Calculated properties

SmAgPb in P63mc | PBEsol | net magnetization: 1.91 μB/atom
WCrNi6 in Pmm2, +2% uniaxial strain along [010], other dimensions held | r²SCAN | net magnetization: 0.00 μB/atom
Cr5Co in Cmmm | LDA | net magnetization: 0.38 μB/atom
cubic MnCrHf₂ in Fm-3m, no. 225, [111] axis strained uniaxially by -1% | PBEsol | net magnetization: 0.63 μB/atom
rhombohedral NiTi₂ScO₆ in R3, no. 146 | PBEsol+SOC | net magnetization: 0.10 μB/atom
trigonal Li₂ErLaSi₂ in P-3m1, no. 164, cell parameters taken from LaErCu₂Si₂ | r²SCAN | net magnetization: 0.50 μB/atom
CuMnO2 in P-1 | PBEsol+U | net magnetization: 0.00 μB/atom
orthorhombic Al₂PdFe₂B₂ in Cmmm, no. 65, (001) biaxial strain, ε = -2.4% | HSE06 | net magnetization: 0.55 μB/atom